Calculated properties

## layered hexagonal (held flat) GaN with Mg on 4.17% of the cation sites and Ta on 2.08% of the cation sites, stress-free, one quasi-random Ga45Mg2TaN48 cell
r²SCAN+rVV10 results
average Bader charge per Ga atom: 1.70 e
average Bader charge per Mg atom: 1.71 e
average Bader charge per Ta atom: 2.56 e
average Bader charge per N atom: -1.72 e

## HfSSe (Se-Hf-S from the bottom) on HfSe₂ bilayer as its top layer slides from the AbC AcB into the AbC BaC stacking, site letters run upward, cations lowercase and anions uppercase, layers constrained to equal in-plane lattice constants
rev-vdW-DF2 results
remark: not checked against measurements; sensitive to the choice of valence shells
interlayer binding energy in AbC AcB stacking: 18.71 meV/Å²
ΔE_slide out of the AbC AcB stacking configuration: 14.43 meV per unit cell
sliding energy barrier per unit area, starting from AbC AcB stacking: 1.215 meV/Å²
ΔE_slide out of the AbC BaC stacking configuration: 12.16 meV per unit cell
peak shear stress τ_max, sliding from the AbC AcB stacking: 279 MPa

## monoclinic HfO₂ [P2₁/c], vacancy-N pair (V_O–N_O), first O site 4-coordinate by Hf, mean 2.20 Å, second O site 3-coordinate by Hf, mean 2.08 Å, spin-only moments 1 μB (charge 0) and 0 μB (charge -1), charge -1 in a higher-lying local minimum
DD-r²SCAN results
remark: the host also self-traps holes; such values missed their lab check
E_em^vert (h⁺ capture, initial q = -1): 3.98 eV
vertical photoionisation energy for hole release from charge state 0: 6.01 eV

## amorphous Si3N4 with 4.3 F and 4.3 NH per nm², etch step (*N)SiF3 + Cl(g) → *N• + SiClF3(g) (Cl• breaking the last Si-N back bond, from the Si side; once the site has reacted with 2 HF), 1.16 nm² cell, Si site starting with 1.57, 1.58 and 1.58 Å bonds to F and one 1.67 Å bond to N
r²SCAN+rVV10 results
remark: not checked against measurements; its edge-sharing tetrahedra may be unusually reactive; one patch of a glass that a learned potential made; one site of one small amorphous model; the product is barely a minimum; the surface is metastable, as it has a lower form
desorption energy of the volatile product: 0.47 eV

## a-In–Ga–Zn–O with cation ratio In:Ga:Zn = 1:1:4, Zn atom (bonded to 4 O at 1.95 to 2.03 Å), pristine, quenched model 6
r²SCAN with semicore states results
remark: such values missed their lab check; a learned potential made the glass
⁶⁷Zn quadrupolar coupling constant C_Q: -6.3 MHz

## aqueous cleavage of the Si-O bond of Si(OH)3-OSO2OH (a cluster model of SiO2 in sulfuric acid) by water (helped by NH3), 3 extra explicit H2O, [etchant] = 1 M, associative pathway
ωB97M-V/SMD//B3LYP-D4 results
remark: this method missed its lab check
gas-phase electronic energy term in the Gibbs free energy barrier ΔG‡ at 25 °C: 95.5 kJ mol⁻¹
contribution of implicit solvation to the free energy of activation at 25 °C: -62.6 kJ mol⁻¹
ZPE part of the Gibbs barrier (25 °C): -1.2 kJ mol⁻¹
thermal enthalpy contribution to the Gibbs free energy of activation at 25 °C: -3.5 kJ mol⁻¹
entropic component of the activation free energy (−TΔS, 25 °C): 5.8 kJ mol⁻¹

## the gas-phase dissociative electron attachment e⁻ + CuCp(PH3) → CuCp⁻ + PH3
CCSD(T)//ωB97X-D3(BJ) results
remark: not checked against measurements; a structure keeps a stray imaginary mode
thermochemical threshold at 0 K: 1.12 eV

## unmodified gold (111), ordered monolayer of the carboxylic acid C3H6O2 (R-COOH → RCOO* + ½ H2, R = ethyl), 3.92 molecules/nm², 2 per cell
BEEF-vdW on rev-vdW-DF2 geometries results
remark: not checked against measurements; without the herringbone reconstruction
reaction energy per molecule relative to the uncoated surface and gas-phase molecules (negative = favorable): 0.45 eV
surface work function prior to functionalisation: 5.39 eV

## diamond-cubic Ge [Fd-3m], Si on Ge's site next to interstitial Li, at the measured lattice, charge +1, C2v symmetry
HSE results
mean bond length d_Li–Ge from the defect Li to its 4 nearest Ge atoms (64-atom host supercell, 1×1×1 k-mesh): 2.526 Å
mean bond length d_Si–Ge from the defect Si to its 4 nearest Ge atoms (64-atom host supercell, 1×1×1 k-mesh): 2.426 Å

## TaN [P6̄m2], Li dopant on a Ta site (Li_Ta)
r²SCAN results
remark: not checked against measurements; a structure wasn't relaxed in its final electronic state
dissolution energy of Li with elemental bulk Li and Ta as reference states: 2.24 eV

## a bilayer of GaSe-type Ga2SSe (Se-Ga-Ga-S from the bottom) on GaSe-type Ga2SSe (S-Ga-Ga-Se from the bottom) in AbbA CbbC stacking, sites lettered from the bottom, anions in capitals
DFT-LDA results
remark: not checked against measurements
valence band edge E_v relative to the vacuum above the top surface: -5.930 eV
CBM energy referenced to the top-surface vacuum level: -4.189 eV

## a-In–Ga–Zn–O with cation ratio In:Ga:Zn = 4:1:1, In atom (with a share of the trapped electrons; neighbours O at 2.09, 2.18, 2.19 and 2.43 Å; nearest metal Zn at 2.64 Å; 1.78 Å from the defect) at an O vacancy with one H 3.6 Å away (charge -1; as H on metal; the missing O was bonded to 2 In, 1 Ga and 1 Zn; the metals nearest to the vacant site are Zn at 1.8 Å, In at 1.8 Å, Zn at 2.5 Å, In at 2.7 Å and In at 3.5 Å)
r²SCAN results
remark: not checked against measurements; a learned potential made the glass; it may ionize in a larger cell; metals trap two of the electrons, and in HSE06 such forms are almost never as stable as charge +1; without the cell's charged background, about 0.2 eV higher per unit of positive charge; with the core hole its sign may differ
initial-state In 1s core-level shift (CLS) from the mean In binding energy in the defect-free film: 0.12 eV
In 1s BE shift (initial state only, same atom, defective minus pristine): -0.11 eV

## sapphire (Al₂O₃), Ag interstitial (Agᵢ), net magnetization 1 μB (q = 0), 0 μB (q = -1), metastable geometry for q = 0
r²SCAN + one-dimensional multiphonon theory with HSE06 coupling results
remark: one charge is never the lowest (negative U); one vibration describes it poorly; near or past the s-wave limit, so it only shows fast capture; such values missed their lab check badly, and real capture can be far faster
σ_n(T = 300 K) for direct multiphonon capture of an electron at a defect of charge 0: 3.5e-13 cm²

## ordered Ga₀.₂₅Al₀.₇₅P [P4̄3m], Bi dopant on a Ga site (Bi_Ga), atomically ordered alloy, each species in equilibrium with its pure elemental phase
HSE results
remark: not checked against measurements
E_form (E_F at midgap): 2.86 eV
ground-state defect charge for E_F − E_V = E_g/2: 1 e
E_form at the VBM (q = +2): 1.06 eV
E_form at the VBM (q = +1): 1.71 eV
E_form at the VBM (q = 0): 2.90 eV

## bare Ru(0001), C atom (bonded to 3 H and C, and to Ru of the surface) of intact adsorbed Ru(acac)3, coverage 0.63 per nm²
PBEsol ΔSCF on r²SCAN+rVV10 geometries results
remark: not checked against measurements; partly dissociated, with a bond stretched by over 18%
shift in C 1s core ionisation energy (binding energy plus adsorbate-free surface work function) relative to carbon attached to 4 H in CH₄ gas: -0.77 eV

## bare, unpassivated (110) InP, surface P atom (bonded to 3 In, and to O of the adsorbate; 0.1 Å below the adsorbate-free surface's top heavy atom) beside adsorbed atomic O, adsorption density 0.68 nm⁻²
PBEsol ΔSCF on r²SCAN+rVV10 geometries results
remark: its lab check passed, but had no case like this
P 2p3/2 binding energy (referenced to the vacuum level of the adsorbate-free surface, calibrated to one measured line): 134.68 eV
phosphorus 2p3/2 core-electron binding energy shift (ΔCEBE) from the same level in the substrate: 1.17 eV